Calculated properties

- SiPh(OMe)3 adsorbed on amorphous SiO2 with 4.1 OH per nm², coverage 0.69 per nm², intact: r²SCAN+rVV10 (remark: this method missed its lab check; one small patch, and a learned potential made the glass; the surface is metastable, as it has a lower form) electronic adsorption energy ΔE_ads, exothermic negative -1.46 eV
- SOCl₂ on Si(100)-(2×1) with each dimer atom capped by a single Cl, coverage 0.85 per nm², intact: HSE06-D3//r²SCAN+rVV10 (remark: not checked against measurements; at best metastable, as a reacted form is lower in r2SCAN+rVV10) electronic adsorption energy ΔE_ads, exothermic negative -0.34 eV